When Mg<sub>2</sub>ZnO<sub>3</sub> (110) in No. 36 (thickness t = 9.8 Å) is calculated with rigid-ion Morse (force field), the surface energy γ is 1.28 J/m^2.
When the (110) surface of RhPt2Al3 in P4/mmm (10.3 Å film) is calculated with r²SCAN, the surface energy γ is 1.44 J/m^2.